Calculations on calcium platinum neptunium oxide (CaPtNpO6) (P-31c, No. 163) with DFT (r2SCAN) yield a number of electrons in occupied 5d states per Pt atom of 7.5, an occupied Pt 5d band centre relative to the VBM of -3.93 eV, a number of electrons in occupied 6d states per Np atom of 1.6, an occupied Np 6d band centre relative to the VBM of -4.26 eV, a number of electrons in occupied 5f states per Np atom of 3.6 and an occupied Np 5f band centre relative to the VBM of -1.63 eV.

With r2SCAN+rVV10, we obtain for SrGeTe3 (P2_1/c, No. 14) a number of electrons in occupied 4s states per Ge atom of 1.4, an occupied Ge 4s band centre relative to the VBM of -9.31 eV, a number of electrons in occupied 4p states per Ge atom of 2.5, a number of electrons in occupied 5s states per Te atom of 1.8, an occupied Te 5s band centre relative to the VBM of -10.58 eV and a number of electrons in occupied 5p states per Te atom of 4.6.

Calculations on MgSbO2Br (P2_1/m, No. 11) with r2SCAN+rVV10 yield a number of electrons in occupied 5s states per Sb atom of 1.6, an occupied Sb 5s band centre relative to the VBM of -6.85 eV, a number of electrons in occupied 5p states per Sb atom of 1.5, an occupied Sb 5p band centre relative to the VBM of -4.48 eV, a number of electrons in occupied 2p states per O atom of 5.2 and an occupied O 2p band centre relative to the VBM of -4.08 eV.

With DFT (r2SCAN), we obtain for lithium uranium neptunium nitride (Li2UNpN4) (I-4m2, No. 119) a number of electrons in occupied 6d states per U atom of 2.0, an occupied U 6d band centre relative to the VBM of -3.89 eV, a number of electrons in occupied 5f states per U atom of 2.6, an occupied U 5f band centre relative to the VBM of -2.20 eV, a number of electrons in occupied 6d states per Np atom of 1.9 and an occupied Np 6d band centre relative to the VBM of -3.61 eV.

With DFT (r2SCAN), we obtain for intermetallic MgPt3Ga3 (R-3, No. 148) a number of electrons in occupied 5d states per Pt atom of 9.0, a barycentre of the filled part of the Pt 5d band referenced to the Fermi energy of -3.64 eV, a number of electrons in occupied 4s states per Ga atom of 1.2, a barycentre of the filled part of the Ga 4s band referenced to the Fermi energy of -7.01 eV, a number of electrons in occupied 4p states per Ga atom of 2.2 and a barycentre of the filled part of the Ga 4p band referenced to the Fermi energy of -4.12 eV.

Calculations on intermetallic TiMnIrGa (I-4m2, No. 119) with DFT (r2SCAN) yield a number of electrons in occupied 3d states per Ti atom of 2.9, an occupied Ti 3d band centre relative to the VBM of -2.41 eV, a number of electrons in occupied 3d states per Mn atom of 5.6, an occupied Mn 3d band centre relative to the VBM of -3.08 eV, a number of electrons in occupied 5d states per Ir atom of 8.0 and an occupied Ir 5d band centre relative to the VBM of -3.44 eV.

With r2SCAN+rVV10, we obtain for HgAg2SCl2 (Cmc2_1, No. 36) a number of electrons in occupied 4d states per Ag atom of 9.9, an occupied Ag 4d band centre relative to the VBM of -2.40 eV, a number of electrons in occupied 5d states per Hg atom of 9.9, an occupied Hg 5d band centre relative to the VBM of -6.78 eV, a number of electrons in occupied 3p states per S atom of 4.8 and an occupied S 3p band centre relative to the VBM of -3.21 eV.

Calculations on lead tin chloride (PbSnCl6) (R-3, No. 148) with r2SCAN+rVV10 yield a number of electrons in occupied 3p states per Cl atom of 5.4 and an occupied Cl 3p band centre relative to the VBM of -1.61 eV.

Calculations on LaHfAs2 (R-3m) with DFT (r2SCAN) yield a number of electrons in occupied 5d states per La atom of 2.1, a number of electrons in occupied 4f states per La atom of 0.2, a barycentre of the filled part of the La 4f band referenced to the Fermi energy of -2.03 eV, a number of electrons in occupied 5d states per Hf atom of 2.8, a number of electrons in occupied 4s states per As atom of 1.5 and a barycentre of the filled part of the As 4s band referenced to the Fermi energy of -11.23 eV.

Calculations on intermetallic Pd3Bi (P6_3/mmc, No. 194) with DFT (r2SCAN) yield a number of electrons in occupied 4d states per Pd atom of 9.4, a barycentre of the filled part of the Pd 4d band referenced to the Fermi energy of -2.68 eV, a number of electrons in occupied 6s states per Bi atom of 1.7, a barycentre of the filled part of the Bi 6s band referenced to the Fermi energy of -11.26 eV, a number of electrons in occupied 6p states per Bi atom of 3.0 and a barycentre of the filled part of the Bi 6p band referenced to the Fermi energy of -4.32 eV.

With r2SCAN+rVV10, we obtain for HgH2SCl2 (Cmc21) a number of electrons in occupied 3p states per Cl atom of 5.6 and an occupied Cl 3p band centre relative to the VBM of -1.22 eV.

With DFT (r2SCAN), we obtain for intermetallic La2Ru3Al (P6_3/mmc, No. 194) a number of electrons in occupied 3p states per Al atom of 1.9 and a barycentre of the filled part of the Al 3p band referenced to the Fermi energy of -2.87 eV.

With DFT (r2SCAN), we obtain for Sc2ZrCo (Imm2) a number of electrons in occupied 3d states per Sc atom of 1.9, a barycentre of the filled part of the Sc 3d band referenced to the Fermi energy of -1.35 eV, a number of electrons in occupied 4d states per Zr atom of 3.3, a barycentre of the filled part of the Zr 4d band referenced to the Fermi energy of -1.54 eV, a number of electrons in occupied 3d states per Co atom of 7.8 and a barycentre of the filled part of the Co 3d band referenced to the Fermi energy of -2.15 eV.

Calculations on thallium scandium vanadium chloride (TlScVCl6) (P-31c, No. 163) with r2SCAN+U+rVV10 yield a number of electrons in occupied 3p states per Cl atom of 5.5 and an occupied Cl 3p band centre relative to the VBM of -3.61 eV.

With DFT (r2SCAN), we obtain for intermetallic Ca2Ag4InGa3 (P-4m2, No. 115) a number of electrons in occupied 4d states per Ag atom of 9.7, a barycentre of the filled part of the Ag 4d band referenced to the Fermi energy of -5.32 eV, a number of electrons in occupied 5s states per In atom of 1.3, a barycentre of the filled part of the In 5s band referenced to the Fermi energy of -5.65 eV, a number of electrons in occupied 5p states per In atom of 2.4 and a barycentre of the filled part of the In 5p band referenced to the Fermi energy of -2.93 eV.

Calculations on intermetallic Sc3Zn2Ga3 (Cmcm, No. 63) with DFT (r2SCAN) yield a number of electrons in occupied 4p states per Ga atom of 3.0 and a barycentre of the filled part of the Ga 4p band referenced to the Fermi energy of -2.60 eV.

Calculations on LaAgIn (P-6m2) with DFT (r2SCAN) yield a number of electrons in occupied 5s states per In atom of 1.2, a barycentre of the filled part of the In 5s band referenced to the Fermi energy of -5.56 eV, a number of electrons in occupied 5p states per In atom of 2.4 and a barycentre of the filled part of the In 5p band referenced to the Fermi energy of -1.65 eV.

With DFT (r2SCAN), we obtain for intermetallic YScAgIn (F-43m, No. 216) a number of electrons in occupied 4d states per Y atom of 2.2, a barycentre of the filled part of the Y 4d band referenced to the Fermi energy of -2.12 eV, a number of electrons in occupied 3d states per Sc atom of 1.7, a barycentre of the filled part of the Sc 3d band referenced to the Fermi energy of -1.60 eV, a number of electrons in occupied 4d states per Ag atom of 9.8 and a barycentre of the filled part of the Ag 4d band referenced to the Fermi energy of -5.14 eV.

With DFT (r2SCAN), we obtain for intermetallic LaCuAl3 (I4mm, No. 107) a number of electrons in occupied 5d states per La atom of 2.4, a barycentre of the filled part of the La 5d band referenced to the Fermi energy of -2.07 eV, a number of electrons in occupied 4f states per La atom of 0.1, a barycentre of the filled part of the La 4f band referenced to the Fermi energy of -1.65 eV, a number of electrons in occupied 3d states per Cu atom of 9.7 and a barycentre of the filled part of the Cu 3d band referenced to the Fermi energy of -3.56 eV.

Calculations on Hf5S8 (C2/m) with DFT (r2SCAN) yield a number of electrons in occupied 5d states per Hf atom of 2.8, a number of electrons in occupied 3p states per S atom of 4.6 and a barycentre of the filled part of the S 3p band referenced to the Fermi energy of -4.65 eV.

Calculations on C11H11NO6 (P-1, No. 2) with r2SCAN+rVV10 yield a number of electrons in occupied 2p states per C atom of 2.5, an occupied C 2p band centre relative to the VBM of -5.45 eV, a number of electrons in occupied 1s states per H atom of 0.6, an occupied H 1s band centre relative to the VBM of -6.48 eV, a number of electrons in occupied 2p states per O atom of 4.7 and an occupied O 2p band centre relative to the VBM of -4.52 eV.

With r2SCAN+rVV10, we obtain for Nb2CBi2 (R-3m) a number of electrons in occupied 4d states per Nb atom of 4.1, a barycentre of the filled part of the Nb 4d band referenced to the Fermi energy of -3.06 eV, a number of electrons in occupied 2p states per C atom of 3.2, a barycentre of the filled part of the C 2p band referenced to the Fermi energy of -4.59 eV, a number of electrons in occupied 6s states per Bi atom of 1.8 and a barycentre of the filled part of the Bi 6s band referenced to the Fermi energy of -10.87 eV.

Calculations on rhodium ruthenium telluride (RhRuTe6) (P-1, No. 2) with r2SCAN+rVV10 yield a number of electrons in occupied 5p states per Te atom of 4.0 and a barycentre of the filled part of the Te 5p band referenced to the Fermi energy of -3.40 eV.

With DFT (r2SCAN), we obtain for titanium tin silicide (Ti5SnSi2) (I4/mcm, No. 140) a number of electrons in occupied 3d states per Ti atom of 3.0, a barycentre of the filled part of the Ti 3d band referenced to the Fermi energy of -1.40 eV, a number of electrons in occupied 5s states per Sn atom of 1.3, a barycentre of the filled part of the Sn 5s band referenced to the Fermi energy of -8.14 eV, a number of electrons in occupied 5p states per Sn atom of 3.3 and a barycentre of the filled part of the Sn 5p band referenced to the Fermi energy of -2.74 eV.